DFT results

Q: What does optPBE-vdW give for a (111)-cut slab of Al$_{2}$CY$_{6}$ (thickness: approx. 11 Å, indexing: ordered cell)?
A: The electronic density of states near the Fermi level (within about 0.2 eV) is 0.733 states/eV per atom.

Q: What does revTPSS give for a neutral Te vacancy (V$_{Te}$) (site 4 of 6) in Cd$_{2}$Te$_{3}$Zn (#6) (relative to the pure elements, supercell of 24 atoms) (remark: doubtful: it includes the strain energy of another functional's geometry)?
A: The E$_{form}$ is 2.57 eV.

Task: estimate the PBEsol result for the (100) surface of Sc2S3 (Fddd) (3.7 Å film).
Answer: electron affinity χ 4.30 eV

Task: estimate the PBEsol result for the (001) surface of Zr2Ag4Zn3 (Fmmm) (13.4 Å film).
Answer: electronic density of states near the Fermi level (within about 0.2 eV) 0.600 states/eV per atom

Task: estimate the PET-MAD-S 1.6 (machine-learned potential) result for C$_{3}$Ti$_{3}$V (#63) (remark: without LO-TO splitting).
Answer: ω$_{max}$(Γ) 664 1/cm

Task: estimate the r²SCAN result for a (101)-cut slab of GaRuSr (thickness ≈ 8 Å, indices referred to the ordered cell, Sn substituted for the outermost Ga).
Answer: E$_{vac}$ − E$_{F}$ 4.04 eV

Task: estimate the LDA result for Hf substituting for U in UCu2Ge2 (I4/mmm) (1 in 5).
Answer: electronic density of states near the Fermi level (within about 0.4 eV) 1.256 states/eV per atom, DOS spin polarization near E$_{F}$ 64.17 %, net μ$_{spin}$ per cell 10.28 μB and maximum local spin moment 2.089 μB

Task: estimate the PBEsol+DMFT result for Fe substituting for Cr in CrRhNi2 (P4/mmm) (1 in 8).
Answer: largest persistent d-electron local moment in the paramagnet 2.630 μB and instantaneous d-shell moment (maximum over sites) 2.833 μB

Task: estimate the N12 result for CdCsLiSe$_{2}$ (#119).
Answer: B$_{0}$ 22 GPa

Q: What does PBEsol give for Bi$_{2}$CaSn$_{2}$ (#166)?
A: The electronic density of states near the Fermi level (within about 0.2 eV) is 0.097 states/eV per atom.

Q: What does BEEF-vdW give for Ga$_{6}$Ti$_{5}$V(001) (#71) (11.7 Å thin film)?
A: The electronic density of states near the Fermi level (within about 0.2 eV) is 0.780 states/eV per atom.

Task: estimate the r²SCAN result for a neutral Ge vacancy (V$_{Ge}$) in GeIr$_{3}$ (#140) (supercell of 32 atoms).
Answer: average outward displacement of the defect's nearest neighbors -0.058 Å and largest displacement of a host atom 0.077 Å